First-principles data

compound  space group  system  theory  remark  defect formation enthalpy ΔH_f [eV]
monoclinic lithium scandium ruthenium oxide (LiSc₂RuO₆)  P2₁/c  neutral antisite Li on the Ru sublattice (Li_Ru), supercell size: 40 atoms, reference: pure elements  SevenNet-0 (machine-learned potential)  not the ground state  2.10
tetragonal intermetallic V₇Pd  I4/mmm  neutral vanadium monovacancy (v_V) (next to 4 Pd and 10 V), supercell of 32 atoms, under vanadium-rich conditions  DFT-r2SCAN  -  2.38
monoclinic hafnium platinum nickel silicide (HfPt₂NiSi₄)  Pm  neutral Pt monovacancy (V_Pt) (10-fold site), supercell size: 32 atoms, reference: pure elements  DFT (LDA)  doubtful: it includes the strain energy of another functional's geometry  1.67
triclinic intermetallic Y₃PtGa₃  P1̄  neutral antisite Pt on the Ga sublattice (Pt_Ga) (next to 1 Ga and 3 Pt), supercell size: 28 atoms, reference: pure elements  PET-OMat-S (machine-learned potential)  -  -0.47
rhombohedral sodium lutetium chloride (Na₃LuCl₆)  R3̄  neutral Cl self-interstitial (Clᵢ), supercell size: 30 atoms, reference: pure elements  DFT-PBEsol  doubtful: the cells may differ in a second way, such as a distortion that only some of them made, so their differences needn't come from the stated change  0.64
trigonal intermetallic AuCu₃Sn₂Bi₂  P3m1  neutral Bi monovacancy (V_Bi) (next to 3 Au and 3 Cu), supercell size: 32 atoms, reference: pure elements  DFT-HSE06  doubtful: it includes the strain energy of another functional's geometry  0.85
orthorhombic intermetallic TiTa₆W₅  Immm  neutral antisite Ti on the Ta sublattice (Ti_Ta) (next to 1 Ti and 7 W), supercell size: 24 atoms, reference: pure elements  DFT-PBEsol  -  0.27
trigonal Al₅As₂GaSb₄  P3m1  neutral As monovacancy (V_As) (site 2 of 2), supercell size: 48 atoms, reference: pure elements  DFT-HSE06  doubtful: it includes the strain energy of another functional's geometry  4.33
ordered Hf₀.₈Zr₀.₂S₁.₆Te₀.₄  -  neutral S monovacancy (V_S) (site 2 of 4) in a sheet, supercell size: 30 atoms, reference: pure elements  DFT-HSE06  -  3.88
trigonal ordered Zr₀.₂₅Ti₀.₇₅Sb₀.₅P₀.₅  P3m1  neutral Ti monovacancy (V_Ti) (site 2 of 3), supercell size: 32 atoms, reference: pure elements  MACE-MPA-0 (machine-learned potential)  -  2.47
orthorhombic ordered Ta₀.₅Nb₀.₅Mo  Pmmm  neutral antisite Ta on the Mo sublattice (Ta_Mo) (next to 4 Mo and 4 Ta), supercell size: 32 atoms, reference: pure elements  PET-MAD-S 1.6 (machine-learned potential)  -  0.00
cubic intermetallic Sc₃Ga  Pm3̄m  neutral C interstitial (Cᵢ), supercell of 32 atoms, under scandium-rich conditions  AM05  doubtful: it includes the strain energy of another functional's geometry  -1.95
tetragonal barium platinum copper germanide (Ba₂Pt₃CuGe₄)  P4̄m2  neutral antisite Ge on the Pt sublattice (Ge_Pt) (5-fold site), supercell size: 30 atoms, reference: pure elements  DFT-r2SCAN  -  0.96
Ta4Cr9  R-3m  neutral C interstitial, 52-atom cell, Cr-rich  DFT-HSE06  doubtful: it includes the strain energy of another functional's geometry  -0.04
CdZnSn2As4  I-4  neutral Zn vacancy, 40-atom cell, from the pure elements  DFT-r2SCAN  doubtful  2.37
Ta10Nb3  P-1  neutral Ta vacancy (next to 8 Ta), 26-atom cell, Ta-rich  r²SCAN+SOC  doubtful: it includes the strain energy of another functional's geometry  3.05